First-principles data

Formula & System & Method & Remark & Si 2p3/2 binding energy (referenced to the vacuum level of the adsorbate-free surface, calibrated to one measured line) [eV] & Si 2p3/2 binding energy shift relative to the substrate peak [eV] \\
\hline
(0001) surface of β-Si$_3$N$_4$ with NH$_2$ and NH coverages of 6.0 and 6.0 nm⁻² & Si atom (in a molecule with no bond to the surface; bonded to 3 O and C) of intact adsorbed (3-aminopropyl)triethoxysilane, coverage 0.67 × 10¹⁴ cm⁻² & PBEsol ΔSCF on r2SCAN+rVV10 geometries & its lab check passed, but had no case like this & 106.13 & 1.58 \\